DFT results

monoclinic Si2S3Se [Cm] | HSE06+D3 | theoretical maximum gap around the Fermi energy: 3.788 eV | theoretical gap between the highest occupied and lowest unoccupied levels: 3.788 eV
orthorhombic Mg2YAu [Cmcm], (110) surface, d_slab = 12.1 Å | optB86b-vdW | electronic DOS in a window of about ±0.2 eV centered on the Fermi energy: 0.700 states/eV per atom
hexagonal NaGeSb [P63mc], (10-10) surface, d_slab = 10.4 Å | DFT-PBEsol | theoretical energy gap: 0.00 eV
Zr4Bi3 [I-43d] | DFT-HSE06 | electronic DOS in a window of about ±0.4 eV centered on the Fermi energy: 0.627 states/eV per atom
orthorhombic MnCo2Ga8 [Cmmm] | DFT-PBEsol | longitudinal wave speed cL in a polycrystal: 5.061 km/s | polycrystalline transverse sound velocity: 2.786 km/s | θD from the mean sound velocity: 370.4 K
hexagonal Co2AsTe2 [P63/mmc], ultrathin sheet, 2L | r2SCAN+D3(BJ) | mean nearest-neighbour distance: 2.451 Å | vertical distance between the top and bottom atoms: 13.89 Å | average interlayer distance d: 8.601 Å
Yb5Ag3 [Fmmm], neutral N interstitial, 32-atom cell, Yb-rich | PET-OMat-S (machine-learned potential) (remark: doubtful: it relaxed to a cell whose proportions differ from the given one's by over 8%) | ΔEf: -3.52 eV
ZrWMoN2 [Cc] | PBEsol+DMFT | largest paramagnetic-state d-shell local moment at long times: 0.090 Bohr magnetons | largest instantaneous d-electron local moment: 1.717 Bohr magnetons | quasiparticle mass enhancement 1/Z: 1.053
monoclinic Sn5Ge11 [Cm], point defect P_Sn (site 1 of 5), site fraction 1/15 | DFT-r2SCAN | unit-cell parameter a: 7.271 Å | unit-cell parameter b: 4.204 Å | cell length c: 27.71 Å | average bond length at the dopant site (4 nearest neighbors): 2.585 Å | relative change in volume per atom: -0.961 %
orthorhombic Cr2Fe [Fmmm], (010) surface, d_slab = 9.7 Å | DFT-r2SCAN (remark: doubtful: the cells may be in different spin or electronic states, so their differences needn't come from the stated change) | mean nearest-neighbour distance: 2.420 Å | shortest interatomic distance: 2.393 Å
tetragonal Fr2PtH2 [I4/mmm], (100) surface, d_slab = 8.8 Å | DFT-HSE06 (remark: doubtful: it includes the strain energy of another functional's geometry) | γ_surf: 0.34 J m-2
tetragonal Co4AgAl5 [P4/mmm], (110) surface, d_slab = 8.0 Å | HISS | electronic DOS in a window of about ±0.2 eV centered on the Fermi energy: 0.232 states/eV per atom